Task: estimate the DFT (PBEsol) result for the (11-20) surface of Ta2GaC MAX phase in P63/mmc (6.2 Å film).
Answer: density of states within about 0.2 eV of the Fermi level 0.569 states/eV per atom

Q: What does DFT (PBEsol) give for the (110) surface plane of Ag2Sr in #74 (8.0 Å film)?
A: The surface energy is 0.86 J/m².